- gaseous TaMe: PBE0-D3(BJ) energy of the quintet relative to the triplet 3.3 kJ/mol, broken-symmetry singlet–triplet energy difference, E(BS singlet) − E(triplet) 22.7 kJ/mol
- Fe:Hf₀.₅Zr₀.₅O₂ in the antipolar Pbca phase, 6.25 cation% Fe, with compensating V_O on 1.56% of O sites, stress-free, one quasi-random Hf15Zr15Fe2O63 cell: HSE06 on r2SCAN+rVV10 geometries (remark: not checked against measurements) theoretical band gap E_g (counting any defect levels) 3.75 eV
- reaction 28 TiAl(s) + Ti(N(CH3)2)2Cl2(g) → 14 TiAl2(s) + TiCl2(s) + 2 Ti2N(s) + 6 TiH2(s) + 4 TiC(s): optB88-vdW//rev-vdW-DF2 (remark: this method missed its lab check, putting depositions too far uphill) ΔE_el for the reaction -18.77 eV, reaction free energy ΔG(T = 200 °C, p_i = 1 bar for each gas) -17.26 eV, reaction free energy ΔG(T = 300 °C, p_i = 1 bar for each gas) -16.74 eV, reaction free energy ΔG(T = 400 °C, p_i = 1 bar for each gas) -16.25 eV
- pair of neutral Sb atoms in vacuum, lowest electronic state found, relative to the separate atoms: scalar-relativistic Hartree-Fock (remark: not checked against measurements) E_int at R = 0.35 Å 9533.5 eV, E_int at R = 0.4 Å 6669.7 eV, E_int at R = 0.45 Å 4855.5 eV, E_int at R = 0.5 Å 3611.4 eV, E_int at R = 0.6 Å 2054.6 eV, E_int at R = 0.7 Å 1208.9 eV
- gaseous IrH(acac)Cl(CO), acac: acetylacetonate: ωB97X-D3(BJ) net dipole moment 6.47 D
- N in place of O at the head-to-tail 90° domain wall on (011) in polar orthorhombic (Pca21) HfO2, a twin that exchanges b and c, by the operation (a,c,b), charge -1, defect at (0.25, 0.75, 0.75) of the non-polar parent's cell, 3-fold O site, one defect per 74 Å² of wall, wall moving with oxygen staying in its cation tetrahedron: PBEsol on r2SCAN+rVV10 geometries (remark: not checked against measurements; the periodic cell distorts the wall's potential step; the wall slides freely from some places; uncorrected for its images' field, which can attract the wall) overall energy barrier for the domain wall to pass the defect, easier direction 0.205 eV, largest overall uphill energy for the domain wall to get past the defect, harder of the two directions 0.245 eV
- Pca2₁ HfO₂ with 6.25% Si on the cation sites, (111) film at +2% biaxial strain, one quasi-random Hf30Si2O64 cell, single domain, axis 1 the long one and 3 along the polarization as counted from fluorite: DFT (PBEsol) (remark: not checked against measurements; the polar phase is strongly distorted) piezoelectric modulus e33 -2.50 C/m², piezoelectric modulus e31 -3.20 C/m², piezoelectric modulus e32 -2.27 C/m², piezoelectric modulus e15 -0.34 C/m², piezoelectric modulus e24 0.79 C/m²
- reaction Ir(acac)3* → Ir(acac)2* + acac* on Ir(111) precovered with 1.9 acac per nm², 1.61 nm² cell, acac: acetylacetonate: r2SCAN+rVV10//rev-vdW-DF2 (remark: the same calculation in rev-vdW-DF2 missed its lab check on clean surfaces' barriers; the barrier may be too high, as the path starts above the reactants' lowest state; DFT didn't follow the whole path) activation barrier relative to the adsorbed reactant 1.55 eV, transition-state level on the energy profile, with the gas-phase reactant as zero 0.22 eV
- baddeleyite (zirconium dioxide), hydrogen on the oxygen site, on the 4e site with 3 Zr + 1 O neighbours at a mean 2.21 Å: r2SCAN with HSE06 band edges (remark: this method missed its lab check) maximum stable charge state 1 e, lowest stable defect charge state -1 e
- Sr2Nb5O9 (P4/mmm), r2SCAN structure: DFT (PBEsol) ballistic conductance per unit area across the (001) plane 0.0971 ×10¹⁵ S/m², ballistic conductance per unit area across the (100) plane 0.337 ×10¹⁵ S/m², ballistic conductance per unit area across the (110) plane 0.311 ×10¹⁵ S/m², ballistic conductance per unit area across the (101) plane 0.319 ×10¹⁵ S/m², ballistic conductance per unit area across the (111) plane 0.305 ×10¹⁵ S/m²
- a-SiBCN (8 at.% H, Si₂₈B₂₄N₅₄C₈H₁₀ supercell), reaction Si-C + NH3 → Si-NH2 + H-C of one molecule with one Si-C bond, at one 1.82 Å bond picked as typical, with the attacked Si bonded to 3 N and 1 C, and the leaving C to 2 B and 2 Si at angles of 104°, 111° and 119° to the bond, at the transition state: r2SCAN+rVV10 (remark: the glass is a bond-switching model; other bonds change too) wavenumber of the imaginary mode with the remaining glass immobilised 791 cm⁻¹, r(Si_attacked–C_leaving) 2.03 Å, distance between the attacked Si and the N of the molecule 2.03 Å, internuclear distance r from the transferred H to the N of the attacking molecule 1.24 Å, r(leaving C···transferred H) 1.27 Å
- Si(100)-(2×1) with one NH₂ and one H coadsorbed on each dimer in a non-alternating arrangement along the row, In atom (bonded to 3 C, and to N of the surface) of intact adsorbed InMe3, coverage 0.85 per nm²: r2SCAN+rVV10 min. In-C bond distance 2.18 Å, length of the longest indium–carbon bond 2.20 Å, bond length between adsorbate In and surface N 2.39 Å, height above the topmost non-hydrogen atom of the adsorbate-free surface 2.0 Å